Calculated properties

Al7 As6 P1 (R3m, No. 160), neutral Al antisite on the As site (site 5 of 6), 42-atom simulation cell by r²SCAN => average outward displacement of the defect's nearest neighbors 0.104 Å, maximum host-atom displacement 0.203 Å
Au1 In3 Pd12 (P4/mmm, No. 123), neutral In vacancy defect (site 1 of 2), 32-atom simulation cell by r²SCAN => average outward displacement of the defect's nearest neighbors -0.041 Å, maximum host-atom displacement 0.076 Å
Pt5NiAl9 (P3m1), neutral Ni-on-Al antisite (site 3 of 9), 45-atom cell by r²SCAN => average outward displacement of the defect's nearest neighbors -0.036 Å, maximum host-atom displacement 0.108 Å
Cl4 H1 Na5 (I4/mmm, No. 139), neutral Na vacancy defect (next to 2 Cl and 4 H), 30-atom simulation cell by r²SCAN => average outward displacement of the defect's nearest neighbors 0.063 Å, maximum host-atom displacement 0.308 Å
RuRh2Pt6 (C2/m), neutral Ru-on-Rh antisite, 36-atom cell by r²SCAN => average outward displacement of the defect's nearest neighbors -0.014 Å, maximum host-atom displacement 0.024 Å
Al3 Cu2 Pt1 Zr3 (P31m, No. 157), neutral Pt antisite on the Al site, 27-atom simulation cell by r²SCAN => average outward displacement of the defect's nearest neighbors -0.007 Å, maximum host-atom displacement 0.182 Å
O4 Ta1 Y1 (Pmn21, No. 31), neutral Y antisite on the Ta site, 24-atom simulation cell by HSE06 => average outward displacement of the defect's nearest neighbors 0.234 Å, maximum host-atom displacement 0.542 Å
S3 Se1 Sn1 Ti1 (P3m1, No. 156), neutral S vacancy defect (site 2 of 6), 36-atom simulation cell by r2SCAN+D3(BJ) => average outward displacement of the defect's nearest neighbors 0.010 Å, maximum host-atom displacement 0.677 Å
SnTaNbO6 (Cm), neutral O vacancy (site 5 of 6), 27-atom cell by HSE06 => average outward displacement of the defect's nearest neighbors -0.065 Å, maximum host-atom displacement 0.410 Å
La2Pt4SnSi3 (P-4m2), neutral Pt-on-La antisite, 30-atom cell by PBEsol => average outward displacement of the defect's nearest neighbors -0.042 Å, maximum host-atom displacement 0.141 Å
Al3 Cu2 Ni1 Y3 (P31m, No. 157), neutral Cu antisite on the Y site, 27-atom simulation cell by r²SCAN => average outward displacement of the defect's nearest neighbors -0.113 Å, maximum host-atom displacement 0.246 Å
ordered Sn0.125Ge0.75Si0.125 (Cm, No. 8), neutral Si vacancy defect (next to 4 Ge), 48-atom simulation cell by r²SCAN (remark: doubtful: a label or description may not fit the structure that was computed) => average outward displacement of the defect's nearest neighbors -0.526 Å
Cr1 Hf2 Mn3 (R-3m, No. 166), neutral Mn vacancy defect, 24-atom simulation cell by PBEsol => average outward displacement of the defect's nearest neighbors -0.020 Å, maximum host-atom displacement 0.061 Å
Mo1 Ti1 (Pmmn, No. 59), neutral Ti antisite on the Mo site (8-fold site), 32-atom simulation cell by r²SCAN => average outward displacement of the defect's nearest neighbors 0.043 Å, maximum host-atom displacement 0.053 Å
Co3 Fe13 (P4/mmm, No. 123), neutral Co vacancy defect (site 1 of 3), 32-atom simulation cell by r²SCAN => average outward displacement of the defect's nearest neighbors -0.083 Å, maximum host-atom displacement 0.083 Å
ordered Ga0.8Al0.2Sb (Cm, No. 8), neutral Ga vacancy defect (site 2 of 4), 30-atom simulation cell by PBEsol => average outward displacement of the defect's nearest neighbors -0.341 Å, maximum host-atom displacement 0.401 Å